Simulation summary

| Formula | Space group | Case | Method | Remark | Enthalpy with the P-3m1 phase taken as zero [meV/atom] |
|---|---|---|---|---|---|
| CoSi2 | P6/mmm | pressurized to 4 GPa | DFT-r2SCAN | doubtful: it includes the strain energy of another functional's geometry | 520.9 |